Calculated properties

the aqueous cleavage of the Si-N bond of Si(NHSiH3)F2-NHSiH3 (a cluster model of silicon nitride) by two HF, 3 further explicit waters, etchant at 1 mol/L, its parts already together, an alternative to the lowest path found, associative path | LC-ωPBE-D3(BJ)/SMD//B3LYP-D4 (remark: this method missed its lab check; rough, as a constrained structure stands in for a saddle; ωB97M-V's Si-N barriers are far below those from measured etch rates) | Gibbs energy barrier at 25 °C (largest rise from the reactants or any minimum reached first) 51.7 kJ/mol
Rh in Fm-3m, cleavage through a sheet of Co on Rh sites in the (111) plane, 4.0 Co per nm² or 1 per 4 primitive cells of the plane, neutral cell, cut between atomic planes 2.19 Å apart | PBEsol on rescaled r2SCAN geometries (remark: not checked against measurements) | relaxed work of separation (both faces together) 4.90 J/m²
vapor-phase conversion of HfI4 and In(CH3)3 into Hf(CH3)I3 and In(CH3)2I by exchange of ligands | ωB97M-V//ωB97X-D3(BJ) (remark: not checked against measurements) | transition-state enthalpy at 298 K (relative to the separated reactants, singlet path, step 1 of 2) -20.2 kJ/mol
cluster-model (Si10, H-capped, (111)-like) corner SiF-Si bond under oxidation by H2O2 with HF in aqueous solution, 3 further explicit waters, etchant at 1 mol/L, its parts already together, multistep oxidation | ωB97M-V/SMD//B3LYP-D4 (remark: this method missed its lab check; a structure keeps a stray imaginary mode) | Gibbs energy of the intermediate relative to the separated reactants (adduct, 25 °C) 71.1 kJ/mol
protolytic elimination of HF from Ta(NH2)F4 + NH3 to form Ta(NH2)2F3 in the gas phase | r2SCAN-D4//ωB97X-D3(BJ) (remark: the same calculation in ωB97M-V missed its lab check on transition metals' reaction enthalpies) | reaction enthalpy at 298 K 82.2 kJ/mol
H in a subsurface interstice of ferromagnetic Co(0001), the most weakly bound atom of an adsorbed layer of 14.7 H atoms/nm² (7 per cell), with the others left on the surface, most stable site up to 2.15 Å deep | rev-vdW-DF2 (remark: this method missed its lab check on pure metals) | energy relative to H on the surface 0.59 eV
the gas-phase dissociative ionization e⁻ + BMe2(CH2SiMe3) → BMe(CH2SiMe3) + CH3⁺ + 2 e⁻ | r2SCAN-D4//ωB97X-D3(BJ) (remark: not checked against measurements) | thermochemical threshold energy at 0 K 14.20 eV
ZB indium phosphide, silicon–nitrogen defect pair (SiIn–NP), charge +1, C3v symmetry, local vibrational mode: the 2nd highest of 6, 2-fold degenerate | RPBE at r2SCAN's lattice | harmonic wavenumber (64-site cell, one k-point) 403 cm-1
monoclinic hafnium oxide in P2_1/c, zirconium–sulfur defect pair (ZrHf–SO), charge +2, on the O site with 3 Hf at 2.04 to 2.14 Å, atom: Zr with 6 O at 2.03 to 2.28 Å and 1 S at 2.50 Å, part of the defect | PBEsol ΔSCF on r2SCAN geometries (remark: such values missed their lab check, which had only other elements) | core-level Zr 3d binding-energy shift (relative to Zr on Hf's site at charge 0) 0.27 eV
α-cristobalite SiO2(101) surface with 4.9 single silanol groups per nm², band of the C-C stretch of CH3 bonded to C (mixed with the rock of CH3 bonded to C; the higher in wavenumber of 2 such; one mode per cell) at the reacting site before the step O-Hf(NEtMe)(OH)2* + H2O → O-Hf(OH)3* + HNEtMe (earlier: Hf(NEtMe)4 binds at O-H and loses NEtMe as HNEtMe, then H2O replaces the grafted group's NEtMe with OH, releasing HNEtMe (twice)), 1.6 nm² cell | r2SCAN+rVV10 (remark: not checked against measurements) | infrared intensity (per cell, field normal to the surface) 0.0 km/mol
amorphous ternary oxide containing indium and gallium in a mole ratio of 1 to 2, O atom (bonded to 3 In; 1.45 Å from the defect) at interstitial H (charge -1; as a hydroxyl; nearest metals In at 2.5 Å, In at 2.5 Å, Ga at 2.5 Å, Ga at 2.6 Å and In at 2.6 Å) | LAK on r2SCAN geometries (remark: such values missed their lab check; a learned potential made the glass; metals trap two of the electrons, and in HSE06 such forms are almost never as stable as charge +1) | quadrupole coupling C_Q of ¹⁷O 3.53 MHz
In-Ga-Zn oxide (amorphous, 1:1:2 metal atomic ratio), Ga atom (bonded to 4 O; 3.81 Å from the defect) at an O vacancy holding two H (charge +2; as one H on metal and a hydroxyl; the missing O was bonded to 1 Ga and 2 Zn; nearest metals Ga at 1.9 Å, Zn at 2.0 Å, Zn at 2.5 Å, Ga at 3.3 Å and Zn at 3.4 Å) | HSE06 on r2SCAN geometries (remark: such values missed their lab check; a learned potential made the glass) | quadrupole coupling C_Q of ⁷¹Ga 10.6 MHz
Ge(110) with a single fluorine atom chemisorbed on each first-layer germanium atom, etch step (*Ge)GeF3 + *Ge-F → *Ge + *Ge + GeF4(g) (GeF4 leaving, with a neighbour's F; once the site has reacted with 2 F2), 1.36 nm² cell | r2SCAN+rVV10 | zero-point correction to the activation barrier -0.02 eV
thermal ALD of TiSi2 on Si/Ti-terminated C54-TiSi2(131) (axes a < b < c) from TiCpCl3, then SiH3CH3, doses: 10 Pa for 2 s then 100 Pa for 10 s, with 5 s purges | a mean-field microkinetic model on r2SCAN+rVV10//rev-vdW-DF2 (worse than guessing on published processes) (remark: this model missed its lab check; the model has no sink for the precursor's carbon, so any that stays limits growth; saturation is unsure, as dense layers rebuild the surface; no growth of TiSi2, with solid SiC favoured; that may be false, as this functional puts deposition too far uphill) | net Si growth per cycle (100 °C) 0.00 atoms/nm² | net Ti growth per cycle (100 °C) 0.00 atoms/nm² | net Si growth per cycle (200 °C) 0.00 atoms/nm² | net Ti growth per cycle (200 °C) 0.00 atoms/nm² | net Si growth per cycle (300 °C) 0.00 atoms/nm² | net Ti growth per cycle (300 °C) 0.00 atoms/nm²
Ge-Sn bond oxidation in an aqueous medium with H2O2 as the oxidizing agent (GeSn represented by a GeF3-SnH3 cluster), 3 further explicit waters, etchant at 1 mol/L, multistep oxidation | ωB97M-V/C-PCM//B3LYP-D4 (remark: this method missed its lab check) | Gibbs energy of the first intermediate relative to the separated reactants (adduct, 25 °C) 24.3 kJ/mol | Gibbs energy of the second transition state relative to the separated reactants (Sn-O forms, Ge-Sn breaks and Ge-O breaks, 25 °C) 76.4 kJ/mol | Gibbs energy of the second intermediate relative to the separated reactants (with the bond broken and nothing in its place, 25 °C) 26.5 kJ/mol | Gibbs energy of the third transition state relative to the separated reactants (Sn-O forms and Sn-O breaks, 25 °C) 47.5 kJ/mol | Gibbs energy of the third intermediate relative to the separated reactants (with the bond broken and nothing in its place, 25 °C) 39.4 kJ/mol
SiBCN glass (H atomic fraction 8%, model stoichiometry Si28B24N54C8H10), reaction B-C + CH3OH → B-OCH3 + H-C of one molecule with one B-C bond, at one 1.65 Å bond picked for a low transition state, with the attacked B bonded to 2 N and 1 C, and the leaving C to 3 B and 1 Si at angles of 103°, 113° and 117° to the bond | r2SCAN on r2SCAN+rVV10 geometries (remark: barely checked against measurements; the glass is a bond-switching model; this glass's gap and easiest reactions may be those of defects; probably about 0.2 eV too low, to judge by coupled cluster on molecules) | transition-state energy (relative to the free gas and the empty glass) 1.27 eV | activation barrier (from the molecule's lowest state beside the bond) 1.54 eV
a single Si adatom on Au(100) | DFT-PBEsol (remark: not checked against measurements) | adsorption energy from the free atom (negative if bound) -5.538 eV
reaction SiH4* → SiH3* + H* on Si-terminated PtSi(011) (axes b < a < c) precovered with 3.8 CH3 per nm², 1.58 nm² cell | optB88-vdW//rev-vdW-DF2 (remark: the same calculation in rev-vdW-DF2 missed its lab check on clean surfaces' barriers) | activation barrier from the adsorbed reactant 0.69 eV | reverse activation barrier from the separately adsorbed products 1.86 eV | energy of the transition state relative to the gas-phase reactant 0.36 eV
intermediate of the gas-phase ligand exchange Ta(N(CH3)2)5 + SiH2Cl2 → Ta(N(CH3)2)4Cl + SiH2ClN(CH3)2, singlet, with both the old and the new bonds | ωB97X-D3(BJ) | entropy at 298 K and 1 bar relative to the separated reactants -223.5 J/(mol K) | total Hirshfeld charge on the first reactant's atoms 0.18 e
amorphous ternary oxide containing indium and zinc in a mole ratio of 1 to 2, Zn atom (with a share of the trapped electrons; neighbours O at 1.87, 1.89 and 1.89 Å; nearest metal Zn at 2.91 Å; 2.4 Å from the defect) at an O vacancy (charge 0; the missing O was bonded to 2 In and 2 Zn; nearest metals In at 1.5 Å, Zn at 1.9 Å, Zn at 2.4 Å, In at 2.5 Å and Zn at 2.9 Å) | HSE06 ΔSCF on r2SCAN geometries (remark: not checked against measurements; a learned potential made the glass; includes a lasting rearrangement of the glass) | core-level Zn 2p binding-energy shift (relative to its element's mean in the defect-free film) 0.19 eV
monoclinic gallium oxide, hydrogen–vacancy defect pair (H_i–Va_Ga), on the Ga site with 4 O neighbours at a mean 1.84 Å, net spin 1 μB at charge -1 and 0 μB at charge -2, in a metastable form at charge -2 | DFT-HSE06 | transition level above valence band (-1/-2) 2.22 eV | transition level below conduction band (-1/-2) 1.98 eV
bare Ta(110), C atom (bonded to 2 C and N, and to Ta of the surface) of intact adsorbed aniline, coverage 0.81 per nm² | PBEsol ΔSCF on r2SCAN+rVV10 geometries (remark: its lab check passed, but had no case like this) | core-level C 1s binding energy (from the Fermi level, calibrated to one measured line) 286.12 eV
GaN (gallium nitride) in P6_3mc, N vacancy at the a-type threading edge dislocation, Burgers vector 1/3⟨11-20⟩, line along [0001], glide plane (1-100), core structure: 8 ring, one defect per 10.4 Å of line | HSE06 on r2SCAN geometries (remark: the same calculation in r2SCAN missed its lab check in Si; the core shifts or is rebuilt, so it depends on the defects' spacing; may include the metastable core's own relaxation) | binding energy to the dislocation (positive if they attract, Fermi level 0.65 eV above the valence band) 3.08 eV | binding energy to the dislocation (positive if they attract, Fermi level 2.84 eV above the valence band) 5.14 eV
monoclinic zirconia in P2_1/c, carbon replacing oxygen (CO), on the O site with 3 Zr neighbours at a mean 2.09 Å, net spin 1 μB at charge +5 and 0 μB at charge +4, in a metastable form at charge +4 | DD-r2SCAN (remark: it has rearranged away from the named sites; one charge is never the lowest (negative U); such values missed their lab check) | emission width at 0 K (electron capture at charge +5) 0.55 eV